At the r2SCAN+rVV10 level, Sr₂NiIr (No. 160) (remark: the magnetic order is undecided) shows a largest atomic moment of 0.23 μB, a magnetisation of 0.00 T, a size of the spin polarisation at Fermi level of 0.00 % and a lead of parallel spins over the best other order of 0.0 meV per magnetic atom.
According to DFT-r2SCAN, Co8Al7 (P-3m1) (remark: the magnetic order is undecided) has a largest atomic moment of 2.24 μB, a magnetisation of 0.25 T, a size of the spin polarisation at Fermi level of 38 % and a lead of parallel spins over the best other order of 0.0 meV per magnetic atom.
According to DFT-r2SCAN, Ti₃CuAu₂ (No. 51) (remark: the magnetic order is undecided) has a largest atomic moment of 0.95 μB, a magnetisation of 0.00 T, a size of the spin polarisation at Fermi level of 0.00 % and a lead of parallel spins over the best other order of -2 meV per magnetic atom.
At the r2SCAN+U level, Na₂FeAlO₄ (No. 82) shows a largest atomic moment of 3.80 μB, a magnetisation of 0.57 T and a lead of parallel spins over the best other order of 1 meV per magnetic atom.
At the r2SCAN+U level, Ba₉Ca₃La₄Fe₈O₃₀ (No. 1) (remark: the magnetic order is undecided) shows a largest atomic moment of 3.85 μB, a magnetisation of 0.28 T and a lead of parallel spins over the best other order of -64 meV per magnetic atom.
At the DFT-r2SCAN level, TiO (R-3) shows a largest atomic moment of 0.19 μB, a magnetisation of 0.18 T, a size of the spin polarisation at Fermi level of 99 % and a lead of parallel spins over the best other order of 5.5 meV per magnetic atom.
At the DFT-r2SCAN level, Ti₈Ir₄PtAu₃Zn₂ (No. 38) (remark: the magnetic order is undecided) shows a largest atomic moment of 0.72 μB, a magnetisation of 0.00 T, a size of the spin polarisation at Fermi level of 0.00 % and a lead of parallel spins over the best other order of -2 meV per magnetic atom.
At the r2SCAN+U level, Mg₄NiO₅ (No. 40) shows a largest atomic moment of 1.65 μB, a magnetisation of 0.00 T and a lead of parallel spins over the best other order of -60.1 meV per magnetic atom.